First-principles data

NbAl3 (space group No. 123) was studied in PBEsol (remark: without LO-TO splitting), where its ω_max(Γ) equals 302 cm-1.